DFT results

[HSE06@PBE] hafnium orthosilicate (HfSiO₄) (Cmmm), (010) facet, 6.5 Å film: ionisation energy = 8.63 eV
[WC] ZrTi3Si8 (Cm), neutral Zr-on-Ti antisite (site 1 of 2), 24-atom cell: density of electronic states g(E) within roughly 0.4 eV on either side of the Fermi level = 0.266 states/eV per atom
[MACE-MPA-0 (machine-learned potential)] AgNi₂Pt₆Fe₃ (C2/m): bulk modulus K = 212 GPa
[DFT (PBE)] MoIrO₅ (Amm2), (010) facet, 3.9 Å film: E_surf = 0.42 J m⁻²
[DFT (PBEsol)] L12 Pt₃V, (111) facet, 11.3 Å film: density of electronic states g(E) within roughly 0.2 eV on either side of the Fermi level = 1.153 states/eV per atom, spin polarisation near the Fermi level = 60.37 %, largest atomic spin magnetic moment = 1.510 μB
[BLYP] VCuLi₂S₄ (P4̄2m): average volume per atom = 25.6 Å^3/atom
[DFT (PBEsol)] ZnNi3TiSiO8 (R3m): m_e* = 2.03 mₑ
[PET-OMat-S+D3(BJ) (machine-learned potential)] 1T-hafnium(IV) selenide (P3̄m1), Nb_Hf, 1 in 9: substitution energy E_sub = 2.00 eV